{"compound": "low quartz (SiO₂)", "system": "Zr_{Si}–C_{Si} complex, charge 0, C1 symmetry, local vibrational mode: the 3rd highest of 5, in a phonon gap", "method": "r2SCAN", "remark": "the structure may be metastable in r2SCAN", "mode kinetic energy fraction on the defect C": 0.32, "squared amplitude of the normalised mass-weighted eigenvector on one O atom at a distance of 1.42 Å from the defect C": 0.13, "fraction of the mode's kinetic energy on a nearby O atom (larger contribution of 2 such atoms)": 0.12, "modal KE fraction (nearby O, lower value of 2)": 0.10, "squared amplitude of the normalised mass-weighted eigenvector on one O atom at a distance of 1.39 Å from the defect C": 0.07, "polar angle θ of the displacement relative to c (defect C) [deg]": 73}
{"compound": "elementary step CHNH* → CNH* + H* on the Al-terminated (110) surface of γ-TiAl", "method": "optB88-vdW//rev-vdW-DF2", "remark": "the same calculation in rev-vdW-DF2 missed its lab check", "activation energy from the adsorbed reactant [eV]": 0.29}